Computed values

Within HSE06-D3(BJ)//r2SCAN+rVV10, the etch step I(g) → I (on its neighbour Ge), with the surface's Ge-Ge (the named bond) parted, and Ge-H formed (the first reaction of I• near the Ge-Ge dimer bond of (*Ge)2(*GeH)GeI) on Ge(100)-(2×1) slab fully H-capped at the dimers, one H per dimer atom (simulation cell with a 1.28 nm² cross-section parallel to the surface) (remark: this method missed its lab check on barriers; a barrierless path may exist; another bond may react more easily; its electronic state is in doubt; semilocal DFT tends to lower or remove radicals' barriers) is found to have an activation barrier relative to the adsorbed state of 0.01 eV and an activation energy of the reverse reaction of 0.42 eV.

Within rev-vdW-DF2//r2SCAN+rVV10, the ligand transfer Cl* + H(Me2amd) → Me2amd* + HCl (Me2amd = N,N'-dimethylacetamidinate), which hands Me2amd to a top La atom (originally bonded to 8 Cl) on (10-10) LaCl3 (simulation cell with a 1.96 nm² cross-section parallel to the surface) (remark: r2SCAN+rVV10 missed its lab check on barriers; a lower path may exist) is found to have an activation barrier relative to the adsorbed state of 1.73 eV, a saddle-point energy relative to the separated reactants of 0.38 eV, a reverse barrier from the adsorbed products of 0.07 eV and an effective activation energy E_a,eff (largest uphill climb from any state to a later one, desorption included) of 1.85 eV.